- cubic Ni [#225], ferromagnetic: r2SCAN on rescaled RPBE geometries (remark: this functional tends to overestimate metals' moments) magnetic moment per atom 0.73 μ_B/atom [experiment: saturation moment per atom = 0.606 μB (fcc, 0 K)]
- cubic Fe [#229], ferromagnetic: RPBE magnetic moment per atom 2.27 μ_B/atom [experiment: saturation moment per atom = 2.22 μB (bulk)]